Calculated properties

Compound, Space group, Case, Theory, Remark, Result
N vacancy near the pseudomorphic Al0.5Ga0.5N/GaN(0001) interface, -, "1.6-Å depth in GaN relative to interface 1, (0001) (Ga-polar) GaN face adjoining Al0.5Ga0.5N, bonded to 4 Ga atoms", HSE06 hybrid DFT, one site in one model; this method missed its lab check, "E_t − E_v (+3/+1), GaN 0.44 eV; E_CBM(GaN) − ε(+3/+1) 2.77 eV; E_t − E_v (+3/+1), Al0.5Ga0.5N 0.83 eV; E_CBM(Al0.5Ga0.5N) − ε(+3/+1) 3.32 eV; E_t − E_v (+1/0), GaN 3.11 eV; E_CBM(GaN) − ε(+1/0) 0.10 eV"
amorphous In-Ga-Zn oxide (In:Ga:Zn = 1:4:1), -, "O atom (bonded to 1 In, 1 Ga and 1 Zn; 3.58 Å from the defect) (the lower in coupling of 2 such) at an O vacancy (charge +2; the missing O was bonded to 2 Ga and 1 Zn; nearest metals Zn at 2.0 Å, Ga at 2.3 Å, Ga at 2.6 Å, In at 3.0 Å and Ga at 3.7 Å)", r2SCAN meta-GGA, such values missed their lab check; a learned potential made the glass; includes a lasting rearrangement of the glass, oxygen-17 quadrupolar coupling C_Q 4.76 MHz; EFG tensor asymmetry 0.41
ordered AlSb0.5As0.5, "P-4m2, No. 115", "iron substituting for aluminum (Fe_{Al}), ordered alloy, under the most favorable growth conditions for the defect, Δμ_Fe = -0.1 eV and Δμ_Al = -0.48 eV relative to the elemental phases", r2SCAN+rVV10 with HSE06 band edges, not checked against measurements, "formation energy (charge 0, Fermi level at VBM) 1.47 eV; formation energy (charge -1, Fermi level at VBM) 2.34 eV; formation energy (charge -2, Fermi level at VBM) 4.26 eV; formation energy (E_F = E_g/2) 1.47 eV"
"Si(111), with one H on each top Si atom", -, "etch step (*Si)3Si• + IF5(g) → (*Si)3SiF + IF4(g) (the dangling bond taking F from IF5), 1.15 nm² cell", r2SCAN+rVV10, "not checked against measurements; a state is metallic, and so sensitive to the k-mesh", final-state energy relative to the separated reactants (products still adsorbed) -2.27 eV; desorption energy of the gas-phase product 0.58 eV
BH3* → BH2* + H* on acac-precovered Mo(321) (1.8 acac/nm²), -, "1.67 nm² cell, acac: acetylacetonate", r2SCAN+rVV10//rev-vdW-DF2, the same calculation in rev-vdW-DF2 missed its lab check on clean surfaces' barriers; the layer has a lower arrangement that the search missed; the clean surface's cell may differ in width, "transition-state destabilisation relative to the clean surface, both energies referenced to the gas (positive = less stable) -0.15 eV"
amorphous gallium-zinc oxide (1:5 Ga:Zn), -, "Ga atom (bonded to 4 O at 1.84 to 1.89 Å), pristine, quenched model 4", r2SCAN with semicore states, such values missed their lab check; a learned potential made the glass, ⁷¹Ga C_Q 12.0 MHz
"Zn_4 on low-temperature (α) cristobalite SiO2(101), 4.9 F·nm⁻²", -, unreacted with the surface, r2SCAN+rVV10, "this method missed its lab check; the flat form may be barely stable, or a saddle; the flat form isn't level", heaped or upright minus flat-lying energy difference -0.58 eV
"amorphous mixed oxide of indium, gallium and zinc in the atomic proportions 2:1:1", -, nearest metal to an H on metal at an O vacancy holding one H (charge -1; with two electrons trapped on metals), LAK on r2SCAN geometries, such values missed their lab check; a learned potential made the glass; most sites may ionize in a larger cell; some sites aren't minima in HSE06; some sites include a lasting rearrangement of the glass; most sites are probably less stable than at charge +1, site-averaged magnitude of the ⁷¹Ga NMR quadrupolar coupling C_Q (10 such Ga sites) 20.6 MHz; minimum magnitude of C_Q(⁷¹Ga) over 10 such Ga sites 13.5 MHz; greatest absolute value of e²qQ/h (C_Q) for ⁷¹Ga among 10 such sites occupied by gallium 27.9 MHz; standard deviation (1σ) of the magnitude of the ⁷¹Ga quadrupolar coupling constant C_Q over 10 sites where that atom is Ga 5.4 MHz